{"formula": "Au3Cu5Sn8", "sg": "P3m1", "case": "neutral Sn vacancy (site 6 of 8), 48-atom cell, from the pure elements", "xc": "SevenNet-0 (machine-learned potential)", "ΔEf [eV]": 0.87}
{"formula": "cubic Pt7Al", "sg": "Fm-3m", "case": "neutral platinum vacancy (V_Pt) (next to 2 Al and 10 Pt), in the aluminum-rich limit, using a cell of 32 atoms", "xc": "DFT (r2SCAN)", "ΔEf [eV]": 0.52}